| Formula | Space group | Theory | Result |
|---|---|---|---|
| tetragonal Cl₇Cs₃Pb₂ | I4/mmm, No. 139 | r2SCAN+rVV10 | first-neighbor distance r(Pb–Cl) 2.81 Å; first-neighbor distance r(Cs–Cl) 3.37 Å |
| Ba4Pu3MoO12 | P-1 | r2SCAN+U | first-neighbor distance r(Mo–O) 2.04 Å; first-neighbor distance r(Pu–O) 2.16 Å; first-neighbor distance r(Ba–O) 2.76 Å |
| C15H11NO2 | P-1 | r2SCAN+rVV10 | first-neighbor distance r(C–H) 1.08 Å; first-neighbor distance r(C–O) 1.21 Å; dNN(C–C) 1.38 Å; first-neighbor distance r(C–N) 1.39 Å |
| orthorhombic BiInTi | Ima2, No. 46 | r²SCAN | dNN(Ti–Ti) 2.83 Å; first-neighbor distance r(Ti–In) 2.97 Å; first-neighbor distance r(Ti–Bi) 3.01 Å |
| monoclinic Cl₇Li₃Pu | Cm, No. 8 | r2SCAN+rVV10 | first-neighbor distance r(Li–Cl) 2.41 Å; first-neighbor distance r(Pu–Cl) 2.62 Å |
| orthorhombic Ag₄AlZn₂ | Cmmm, No. 65 | r²SCAN | first-neighbor distance r(Ag–Al) 2.70 Å; first-neighbor distance r(Ag–Zn) 2.71 Å |
| KZrSnF7 | Pmna | r²SCAN | first-neighbor distance r(Zr–F) 2.01 Å; first-neighbor distance r(Sn–F) 2.13 Å; first-neighbor distance r(K–F) 2.78 Å |
| monoclinic NbRuTi₄ | C2/m, No. 12 | r²SCAN | first-neighbor distance r(Ti–Ru) 2.56 Å; first-neighbor distance r(Ti–Nb) 2.79 Å |
| tetragonal Pt₂RhTa₃ | P4/mmm, No. 123 | r²SCAN | first-neighbor distance r(Ta–Rh) 2.77 Å; dNN(Pt–Pt) 2.81 Å; dNN(Ta–Ta) 2.81 Å |
| monoclinic Pu₂Se₆Tl₃Y | C2/m, No. 12 | r2SCAN+rVV10 | first-neighbor distance r(Y–Se) 2.87 Å; first-neighbor distance r(Pu–Se) 2.92 Å; first-neighbor distance r(Tl–Se) 3.29 Å |
| rhombohedral CrFTe₂ | R-3m, No. 166 | r2SCAN+rVV10 | first-neighbor distance r(Te–F) 2.27 Å; first-neighbor distance r(Cr–Te) 2.71 Å |
| SrPt2Al4 | Pnma | r²SCAN | first-neighbor distance r(Pt–Al) 2.53 Å; first-neighbor distance r(Sr–Al) 3.09 Å |
| monoclinic CeNa₂ScSe₄ | P2/m, No. 10 | r2SCAN+rVV10 | first-neighbor distance r(Sc–Se) 2.75 Å; first-neighbor distance r(Ce–Se) 2.93 Å; first-neighbor distance r(Na–Se) 2.93 Å |
| CuZnF6 | R-3 | r²SCAN | first-neighbor distance r(Cu–F) 1.84 Å; first-neighbor distance r(Zn–F) 1.95 Å |
| hexagonal H₉ReSr | P6₃/mmc, No. 194 | r²SCAN | first-neighbor distance r(Re–H) 1.65 Å; first-neighbor distance r(Sr–H) 2.62 Å |
| rhombohedral Ce₃Rb₄Te₈U | R-3m, No. 166 | r2SCAN+rVV10 | first-neighbor distance r(U–Te) 3.20 Å; first-neighbor distance r(Ce–Te) 3.21 Å; first-neighbor distance r(Rb–Te) 3.64 Å |
| tetragonal InMgSn₂ | P4/mmm, No. 123 | r²SCAN | first-neighbor distance r(In–Sn) 3.25 Å; first-neighbor distance r(Mg–Sn) 3.25 Å |
| CsMnPO4 | Pna21 | r2SCAN+U | first-neighbor distance r(P–O) 1.53 Å; first-neighbor distance r(Mn–O) 2.01 Å; first-neighbor distance r(Cs–O) 3.03 Å |
| tetragonal AuBiCa₂ | P4/mmm, No. 123 | r2SCAN+rVV10 | first-neighbor distance r(Ca–Au) 3.14 Å; first-neighbor distance r(Ca–Bi) 3.36 Å |
| monoclinic As₄Ca₂PaPu | P2/m, No. 10 | r2SCAN+rVV10 | first-neighbor distance r(Pa–As) 2.83 Å; first-neighbor distance r(Pu–As) 2.94 Å; first-neighbor distance r(Ca–As) 2.97 Å |
| monoclinic Al₄Cu₂La₃ | C2/m, No. 12 | r²SCAN | first-neighbor distance r(Cu–Al) 2.45 Å; first-neighbor distance r(La–Cu) 3.13 Å; first-neighbor distance r(La–Al) 3.21 Å |
| BaCaMgSe3 | Cmcm | r2SCAN+rVV10 | first-neighbor distance r(Mg–Se) 2.52 Å; first-neighbor distance r(Ca–Se) 2.93 Å; first-neighbor distance r(Ba–Se) 3.32 Å |
| monoclinic In₃PdSr₃ | C2/m, No. 12 | r²SCAN | first-neighbor distance r(Pd–In) 2.73 Å; dNN(In–In) 3.08 Å; first-neighbor distance r(Sr–Pd) 3.31 Å; first-neighbor distance r(Sr–In) 3.42 Å |
| orthorhombic Pd₆YZn₅ | Cmmm, No. 65 | r²SCAN | first-neighbor distance r(Pd–Zn) 2.61 Å; first-neighbor distance r(Y–Pd) 2.81 Å |